First-principles data

Calculations on the reaction O-H* + SiMe2(nOct)(NMe2) → O-SiMe2(nOct)* + HNMe2 (SiMe2(nOct)(NMe2) = (dimethylamino)dimethyl(octyl)silane) on amorphous HfO2 with 6.7 OH per nm² (2.39 nm² cell, gas at 10 Pa) with transition-state theory on rev-vdW-DF2//r2SCAN+rVV10 (remark: this method missed its lab check on sticking probabilities; a lower path may exist; includes a rearrangement of the surface; one patch of a glass that a learned potential made) yield a Arrhenius activation energy of the reaction from the adsorbed state (250 °C) of 1.51 eV and a log10 of the rate constant of the reaction from the adsorbed state in s⁻¹ (250 °C) of -4.5.